crystal & system & theory & result \\
\hline
monoclinic HfO$_{2}$($\bar{1}$11) hydroxylated to 2.3 terminal OH/nm² and 2.3 bridging OH/nm² & reaction O-H* + BBr3 → O-BBr2* + HBr (first ligand exchange), cell area 1.31 nm² & r²SCAN+rVV10 & length of the newly formed B–O bond in the product 1.30 angstrom \\
α-cristobalite SiO$_{2}$(101) with single silanols (one OH per surface Si) at 4.9 per nm² & reaction O-BEt2* + O3 → O-BEt(OOOEt)* (oxidant's insertion; following O-H* + BEt3 → O-BEt2* + C2H6; the grafted B is bonded to one O of the surface), 1.63 nm² supercell & r²SCAN+rVV10 & B-O bond length of the newly formed bond in the product 1.38 angstrom; C-O bond length of the newly formed bond in the product 1.44 angstrom \\